Relaxed structures from a DFT study of Cu on Ga's site at the As core of the perfect 60° dislocation in GaAs (F-43m)

They can include metastable forms and reference structures, such as a clean host or a free molecule. Learned potentials proposed many of the starting structures, and made any amorphous part.

The defect in the dipole's cell (As288CuGa287, charge -1, net moment 1 μB), relaxed in r2SCAN:
576
Lattice="18.9511 -19.7375 -0.8986 22.6495 19.7375 0.508 0 0 16.0337" pbc="T T T"
As 24.822 -0.435 -0.224
As 23.014 -3.712 0.017
Ga 18.327 -2.883 0.003
Ga 25.319 -2.872 0.019
Ga 23.182 -6.176 0.144
As 16.091 -3.757 0.09
As 20.672 -16.871 0.2
Ga 23.063 -16.051 0.18
As 23.207 -13.576 0.229
Ga 25.571 -12.778 0.243
As 25.614 -10.281 0.231
Ga 20.936 -9.46 0.223
As 20.877 -6.998 0.166
As 27.96 -6.92 0.21
Ga 16.267 -6.197 0.227
As 30.338 -3.434 0.192
Ga 16.138 -16.042 0.265
As 16.286 -13.587 0.326
Ga 18.593 -12.749 0.263
As 18.631 -10.292 0.268
Ga 27.958 -9.441 0.272
Ga 30.301 -5.992 0.274
Ga 14.073 -9.481 0.387
As 14.01 -7.06 0.392
Ga 11.634 -3.022 0.434
As 11.119 -0.659 0.407
As 11.789 -10.293 0.512
Ga 32.88 -2.74 0.495
Ga 9.475 -6.368 0.625
As 7.164 -7.056 0.725
As 9.462 -3.991 0.749
As 40.451 -0.444 0.654
As 33.51 -0.32 0.737
Ga 35.924 0.441 0.692
As 36.473 2.864 0.837
Ga 5.18 -2.861 0.866
Ga 8.181 0.289 1.043
Ga 1.238 0.428 1.024
Ga 32.145 3.966 1.008
Ga 34.452 7.04 0.961
As 5.734 -0.453 1.058
As 8.836 2.729 1.133
As 29.908 3.106 1.144
As 32.138 6.354 1.06
As 11.319 5.998 1.249
Ga 27.565 7.071 1.241
Ga 29.817 10.277 1.164
Ga 11.347 3.437 1.261
Ga 13.649 6.918 1.326
As 13.66 9.443 1.276
As 27.526 9.489 1.258
Ga 16.003 10.268 1.349
Ga 25.336 13.585 1.338
Ga 25.445 3.739 1.414
As 18.405 6.148 1.409
As 25.316 6.184 1.354
Ga 20.71 6.978 1.405
As 20.671 9.439 1.377
Ga 22.976 10.277 1.351
As 23.031 12.732 1.38
As 16.066 12.758 1.355
Ga 18.427 13.553 1.397
As 25.509 16.034 1.417
As 16.249 2.828 1.464
As 23.21 2.857 1.506
Ga 18.549 3.681 1.494
As 18.627 16.017 1.457
Ga 21.005 16.859 1.461
As 14.444 -0.549 1.553
Ga 16.669 0.379 1.68
Ga 23.615 0.417 1.736
As 21.359 -0.444 1.755
As 28.275 -0.358 1.779
As 19.516 -3.722 2.029
Ga 21.79 -2.885 1.99
As 26.603 -3.658 2.067
Ga 14.93 -2.93 2.081
Ga 28.949 -2.772 2.125
Ga 30.273 0.9 2.07
Ga 19.56 -16.034 2.213
Ga 22.056 -12.748 2.234
As 22.101 -10.278 2.228
Ga 24.43 -9.459 2.224
As 17.422 -7.019 2.231
As 24.391 -6.981 2.164
Ga 19.7 -6.177 2.162
Ga 26.717 -6.138 2.189
As 17.218 -16.889 2.255
As 19.723 -13.573 2.259
Ga 15.191 -12.734 2.345
As 29.122 -10.32 2.296
Ga 17.49 -9.465 2.277
As 31.478 -6.888 2.309
As 15.205 -10.299 2.376
Ga 12.873 -6.27 2.42
As 12.751 -3.861 2.409
Ga 10.645 -9.526 2.541
Ga 33.855 -6.125 2.454
As 34.018 -3.639 2.506
As 10.617 -7.13 2.6
Ga 36.457 -2.866 2.568
As 36.983 -0.436 2.682
Ga 39.372 0.414 2.667
Ga 6.08 -6.208 2.753
Ga 8.47 -3.097 2.798
Ga 32.578 0.727 2.784
As 6.165 -3.779 2.851
Ga 35.474 3.784 2.861
As 35.549 6.206 2.943
As 2.283 -0.424 3.038
As 33.18 3.082 2.979
As 9.067 -0.732 3.106
Ga 4.667 0.426 3.051
As 5.223 2.855 3.099
Ga 7.673 3.611 3.124
Ga 31.002 7.111 3.088
As 30.969 9.511 3.145
Ga 28.764 3.9 3.166
As 7.769 6.107 3.161
As 28.722 6.306 3.227
Ga 10.146 6.884 3.231
As 12.666 2.697 3.308
As 24.116 9.452 3.348
Ga 12.489 10.316 3.259
Ga 26.398 10.303 3.278
As 26.43 12.737 3.326
Ga 13.142 0.226 3.438
As 26.6 2.911 3.424
Ga 14.983 3.627 3.425
As 14.878 6.116 3.355
As 21.884 6.156 3.414
Ga 17.204 6.96 3.399
Ga 24.162 7.004 3.362
As 17.18 9.439 3.363
Ga 19.509 10.259 3.381
As 19.574 12.725 3.398
Ga 21.904 13.56 3.393
Ga 24.439 16.883 3.434
As 19.765 2.853 3.523
Ga 22.037 3.7 3.495
As 22.101 16.017 3.458
As 17.899 -0.451 3.731
Ga 20.156 0.406 3.72
Ga 27.042 0.495 3.73
As 24.821 -0.435 3.785
As 23.013 -3.712 4.025
Ga 18.335 -2.885 4.014
Ga 25.318 -2.872 4.027
As 16.1 -3.759 4.103
As 20.661 -16.868 4.214
Ga 23.045 -16.036 4.208
As 23.201 -13.566 4.242
As 25.612 -10.278 4.24
Ga 20.936 -9.462 4.232
As 20.876 -6.999 4.175
As 27.96 -6.921 4.217
Ga 16.27 -6.199 4.237
Ga 23.182 -6.176 4.152
As 30.338 -3.435 4.2
Ga 16.14 -16.042 4.274
As 16.287 -13.587 4.335
Ga 25.565 -12.772 4.259
Ga 18.594 -12.75 4.273
As 18.63 -10.292 4.277
Ga 27.957 -9.443 4.281
Ga 30.301 -5.993 4.282
Ga 14.076 -9.486 4.398
As 14.016 -7.066 4.405
Ga 11.647 -3.033 4.437
As 11.143 -0.659 4.426
As 11.792 -10.297 4.521
Ga 32.88 -2.74 4.503
Ga 9.478 -6.378 4.632
As 7.165 -7.058 4.732
As 40.434 -0.443 4.668
As 33.512 -0.321 4.744
Ga 35.927 0.441 4.699
As 9.472 -3.998 4.761
As 36.474 2.864 4.845
Ga 5.176 -2.863 4.879
Ga 1.209 0.434 5.046
Ga 32.145 3.965 5.015
Ga 34.453 7.037 4.97
As 5.71 -0.446 5.069
Ga 8.135 0.323 5.072
As 8.827 2.738 5.147
As 32.139 6.353 5.068
As 29.908 3.105 5.152
Ga 27.565 7.07 5.249
Ga 29.819 10.275 5.172
Ga 11.358 3.439 5.276
As 11.318 5.996 5.26
Ga 13.651 6.916 5.336
As 13.658 9.441 5.285
As 27.526 9.489 5.266
Ga 25.336 13.584 5.347
Ga 25.445 3.739 5.423
As 18.405 6.147 5.417
As 25.316 6.183 5.363
Ga 20.71 6.978 5.413
As 20.671 9.439 5.385
Ga 16.002 10.267 5.358
Ga 22.975 10.277 5.36
As 23.03 12.733 5.388
As 16.065 12.756 5.363
Ga 18.426 13.553 5.405
As 25.506 16.035 5.425
As 16.251 2.829 5.474
As 23.211 2.856 5.515
Ga 18.552 3.68 5.502
As 18.624 16.017 5.466
Ga 21.001 16.859 5.472
As 14.444 -0.549 5.57
Ga 16.671 0.38 5.688
Ga 23.616 0.417 5.747
As 21.36 -0.445 5.767
As 28.275 -0.358 5.786
As 19.518 -3.722 6.042
Ga 21.792 -2.886 6.001
As 26.604 -3.657 6.075
Ga 14.932 -2.932 6.091
Ga 28.949 -2.772 6.132
Ga 30.274 0.899 6.076
Ga 19.558 -16.033 6.232
As 22.101 -10.277 6.239
Ga 24.429 -9.456 6.235
As 17.422 -7.018 6.243
As 24.391 -6.979 6.172
Ga 19.701 -6.177 6.173
Ga 26.717 -6.138 6.197
As 17.216 -16.889 6.267
As 19.722 -13.572 6.271
Ga 22.055 -12.746 6.252
As 29.121 -10.32 6.304
Ga 17.491 -9.465 6.288
As 31.478 -6.888 6.318
Ga 15.192 -12.735 6.355
As 15.206 -10.3 6.388
Ga 12.874 -6.271 6.428
As 12.751 -3.86 6.421
Ga 10.646 -9.53 6.548
Ga 33.855 -6.125 6.463
As 34.017 -3.639 6.514
As 10.618 -7.134 6.608
Ga 36.456 -2.866 6.578
As 36.979 -0.436 6.694
Ga 39.366 0.415 6.684
Ga 6.078 -6.214 6.76
Ga 8.461 -3.104 6.805
Ga 32.579 0.727 6.792
As 6.158 -3.784 6.86
Ga 35.474 3.784 6.87
As 2.274 -0.422 7.047
As 33.18 3.082 6.988
As 35.549 6.206 6.953
As 9.039 -0.735 7.103
Ga 4.654 0.429 7.073
As 5.218 2.857 7.113
Ga 7.667 3.615 7.15
Ga 31.002 7.109 7.096
Ga 28.765 3.899 7.174
As 7.766 6.11 7.171
As 28.723 6.305 7.235
Ga 10.145 6.884 7.246
As 30.97 9.509 7.153
As 12.667 2.699 7.323
Ga 12.489 10.316 7.268
Ga 26.397 10.301 7.286
As 26.428 12.735 7.335
As 26.6 2.91 7.433
Ga 14.985 3.628 7.435
As 14.878 6.117 7.365
As 21.883 6.155 7.422
Ga 17.204 6.96 7.408
Ga 24.162 7.003 7.371
As 17.18 9.439 7.371
As 24.115 9.451 7.356
Ga 19.509 10.259 7.389
As 19.573 12.725 7.407
Ga 21.903 13.56 7.402
Ga 24.437 16.883 7.446
Ga 13.136 0.226 7.453
As 19.764 2.853 7.533
Ga 22.037 3.699 7.503
As 22.099 16.017 7.466
As 17.89 -0.45 7.744
Ga 20.151 0.405 7.731
Ga 27.043 0.495 7.738
As 24.823 -0.436 7.794
As 23.015 -3.712 8.035
Ga 18.331 -2.885 8.025
Ga 25.32 -2.873 8.036
As 16.094 -3.755 8.117
As 20.668 -16.869 8.228
Ga 23.058 -16.044 8.24
As 25.613 -10.274 8.248
Ga 20.936 -9.46 8.242
As 20.877 -6.998 8.185
As 27.96 -6.919 8.225
Ga 16.267 -6.196 8.248
Ga 23.183 -6.176 8.162
As 30.338 -3.434 8.208
Ga 16.138 -16.042 8.285
As 16.287 -13.587 8.345
As 23.205 -13.57 8.255
Ga 25.567 -12.768 8.274
Ga 18.593 -12.749 8.284
As 18.631 -10.292 8.287
Ga 27.958 -9.439 8.289
Ga 30.302 -5.991 8.29
Ga 14.074 -9.483 8.408
As 14.012 -7.061 8.417
Ga 11.637 -3.026 8.444
As 11.119 -0.652 8.415
As 11.79 -10.293 8.532
Ga 32.88 -2.74 8.512
Ga 9.477 -6.38 8.638
As 7.164 -7.061 8.739
As 40.439 -0.443 8.679
Ga 35.924 0.441 8.71
As 9.467 -4.001 8.767
As 33.509 -0.32 8.753
Ga 5.176 -2.865 8.893
As 36.473 2.864 8.854
Ga 32.145 3.966 9.024
Ga 34.452 7.039 8.979
As 5.703 -0.447 9.076
Ga 8.124 0.335 9.082
Ga 1.218 0.433 9.067
As 32.138 6.354 9.077
As 8.826 2.745 9.161
As 29.908 3.106 9.16
Ga 29.818 10.273 9.179
Ga 11.353 3.439 9.288
As 11.317 5.999 9.272
Ga 13.65 6.918 9.346
Ga 27.565 7.069 9.257
As 13.659 9.443 9.294
As 27.525 9.487 9.274
Ga 25.445 3.739 9.431
As 18.405 6.147 9.426
As 25.316 6.183 9.371
Ga 20.71 6.977 9.421
As 20.67 9.439 9.394
Ga 16.002 10.268 9.367
Ga 22.975 10.276 9.368
As 23.029 12.732 9.396
As 16.065 12.757 9.372
Ga 18.426 13.553 9.414
Ga 25.334 13.584 9.356
As 25.505 16.033 9.434
As 16.249 2.831 9.485
As 23.21 2.856 9.523
Ga 18.55 3.68 9.511
As 18.625 16.017 9.475
Ga 21.002 16.859 9.483
As 14.416 -0.54 9.594
Ga 16.654 0.38 9.7
As 21.361 -0.445 9.774
As 28.276 -0.358 9.795
Ga 23.617 0.417 9.754
As 19.518 -3.722 10.05
Ga 21.792 -2.886 10.009
As 26.605 -3.657 10.084
Ga 14.918 -2.925 10.103
Ga 28.95 -2.771 10.141
Ga 30.273 0.901 10.087
Ga 19.558 -16.034 10.24
As 22.102 -10.277 10.248
Ga 24.431 -9.457 10.244
As 24.392 -6.98 10.182
Ga 19.701 -6.177 10.181
Ga 26.718 -6.138 10.206
As 17.216 -16.889 10.275
As 19.724 -13.573 10.28
Ga 22.058 -12.746 10.26
As 29.124 -10.312 10.311
Ga 17.49 -9.464 10.296
As 17.422 -7.018 10.251
As 31.479 -6.883 10.325
Ga 15.191 -12.734 10.364
As 15.205 -10.3 10.396
Ga 12.865 -6.262 10.438
As 12.737 -3.848 10.435
Ga 33.857 -6.122 10.472
As 34.018 -3.638 10.523
Ga 10.642 -9.521 10.56
As 10.61 -7.124 10.623
Ga 36.457 -2.865 10.586
As 36.98 -0.436 10.703
Ga 39.367 0.415 10.693
Ga 6.074 -6.217 10.766
Ga 8.452 -3.094 10.808
Ga 32.578 0.727 10.802
As 6.154 -3.796 10.868
Ga 35.473 3.784 10.879
As 33.18 3.082 10.997
As 35.548 6.206 10.961
As 8.966 -0.728 11.113
As 2.294 -0.427 11.059
Ga 4.696 0.406 11.12
As 5.252 2.843 11.129
Ga 31.002 7.112 11.105
Ga 7.717 3.611 11.209
Ga 28.764 3.9 11.183
As 7.774 6.114 11.177
As 28.722 6.307 11.244
As 30.968 9.512 11.163
As 12.656 2.72 11.345
Ga 10.146 6.896 11.257
Ga 12.491 10.322 11.277
Ga 26.395 10.298 11.294
As 26.426 12.73 11.342
As 26.6 2.911 11.441
Ga 14.978 3.632 11.443
As 14.879 6.122 11.374
As 21.882 6.154 11.431
Ga 17.204 6.962 11.416
Ga 24.161 7.001 11.379
As 17.181 9.441 11.38
As 24.113 9.449 11.365
Ga 19.51 10.259 11.398
As 19.574 12.725 11.415
Ga 21.904 13.56 11.411
Ga 13.098 0.25 11.479
As 19.763 2.853 11.541
Ga 22.036 3.698 11.512
As 22.102 16.016 11.475
Ga 24.441 16.884 11.458
As 17.891 -0.45 11.746
Ga 20.151 0.406 11.736
Ga 27.043 0.496 11.747
As 24.823 -0.435 11.802
As 23.015 -3.712 12.043
Ga 18.329 -2.884 12.031
Ga 25.32 -2.872 12.044
As 16.093 -3.755 12.121
As 20.67 -16.872 12.232
Ga 23.063 -16.047 12.227
Ga 20.936 -9.46 12.25
As 20.877 -6.998 12.193
As 27.961 -6.918 12.234
Ga 23.183 -6.176 12.17
As 30.339 -3.433 12.217
Ga 16.138 -16.042 12.293
As 23.209 -13.572 12.26
Ga 25.575 -12.772 12.278
Ga 18.593 -12.749 12.291
As 18.631 -10.292 12.294
As 25.615 -10.277 12.258
Ga 27.959 -9.439 12.298
Ga 16.266 -6.196 12.254
Ga 30.302 -5.991 12.299
As 16.286 -13.587 12.353
Ga 14.073 -9.482 12.414
As 14.01 -7.06 12.422
As 11.045 -0.644 12.4
As 11.789 -10.293 12.539
Ga 11.6 -3.016 12.453
Ga 32.88 -2.74 12.521
Ga 9.467 -6.358 12.653
As 40.443 -0.443 12.687
Ga 35.924 0.441 12.718
As 7.159 -7.056 12.75
As 9.434 -3.98 12.793
As 33.509 -0.32 12.762
Ga 5.171 -2.846 12.895
As 36.472 2.864 12.863
As 5.853 -0.493 13.043
Ga 32.145 3.966 13.033
Ga 34.451 7.04 12.987
Cu 8.139 0.338 13.083
Ga 1.224 0.427 13.068
As 8.884 2.653 13.15
As 32.137 6.354 13.086
As 29.908 3.106 13.169
Ga 29.816 10.278 13.19
Ga 11.299 3.469 13.29
As 11.33 6.019 13.277
Ga 27.565 7.071 13.266
As 13.664 9.452 13.302
As 27.524 9.489 13.283
Ga 25.445 3.739 13.44
As 18.404 6.147 13.435
As 25.316 6.183 13.38
Ga 13.653 6.931 13.354
Ga 20.709 6.977 13.43
As 20.67 9.438 13.402
Ga 16.005 10.273 13.375
Ga 22.974 10.275 13.377
As 23.03 12.729 13.405
As 16.068 12.761 13.38
Ga 18.428 13.555 13.423
Ga 25.335 13.58 13.364
As 25.511 16.025 13.441
As 16.246 2.832 13.492
As 23.21 2.856 13.532
Ga 18.547 3.68 13.52
As 18.627 16.018 13.483
Ga 21.005 16.859 13.49
As 14.421 -0.542 13.583
Ga 16.655 0.382 13.697
As 21.36 -0.445 13.781
As 28.275 -0.358 13.804
Ga 23.616 0.417 13.762
Ga 21.791 -2.886 14.016
As 19.517 -3.721 14.056
As 26.604 -3.657 14.093
Ga 14.915 -2.926 14.103
Ga 28.95 -2.771 14.15
Ga 30.273 0.901 14.095
Ga 19.559 -16.034 14.241
As 24.392 -6.98 14.19
Ga 19.7 -6.176 14.188
Ga 26.718 -6.138 14.215
As 17.216 -16.889 14.282
As 19.724 -13.573 14.286
Ga 22.058 -12.746 14.262
As 22.102 -10.277 14.255
As 29.124 -10.313 14.322
Ga 17.49 -9.465 14.303
Ga 24.431 -9.458 14.251
As 17.422 -7.018 14.257
As 31.479 -6.884 14.335
Ga 15.191 -12.734 14.371
As 15.205 -10.299 14.402
Ga 12.864 -6.259 14.441
As 12.732 -3.846 14.43
Ga 33.857 -6.123 14.48
As 34.018 -3.638 14.531
Ga 10.642 -9.521 14.565
As 10.61 -7.124 14.625
Ga 36.457 -2.865 14.594
As 36.98 -0.436 14.711
Ga 39.368 0.414 14.699
Ga 6.084 -6.195 14.781
Ga 8.467 -3.011 14.848
Ga 32.577 0.727 14.81
As 6.175 -3.77 14.873
Ga 35.473 3.785 14.887
As 2.323 -0.431 15.05
Ga 4.748 0.397 15.032
As 33.179 3.082 15.005
As 35.548 6.207 14.969
As 9.087 -0.653 15.058
As 5.259 2.839 15.113
Ga 7.725 3.592 15.107
Ga 31.001 7.112 15.114
Ga 28.764 3.9 15.191
As 7.778 6.1 15.184
As 30.968 9.512 15.171
As 12.655 2.709 15.323
As 28.722 6.306 15.253
Ga 10.146 6.893 15.257
Ga 12.491 10.321 15.285
Ga 26.399 10.306 15.304
As 26.6 2.911 15.45
As 14.879 6.119 15.381
As 21.884 6.156 15.439
Ga 17.203 6.961 15.425
Ga 24.162 7.004 15.388
As 17.181 9.441 15.388
As 24.117 9.452 15.373
Ga 19.509 10.26 15.407
As 19.575 12.725 15.424
As 26.435 12.74 15.352
Ga 21.905 13.56 15.419
Ga 13.115 0.233 15.47
As 19.763 2.854 15.549
Ga 14.97 3.627 15.451
Ga 22.037 3.699 15.52
As 22.106 16.016 15.483
Ga 24.446 16.884 15.457
Ga 20.149 0.406 15.742
As 17.889 -0.449 15.751
Ga 27.042 0.495 15.755
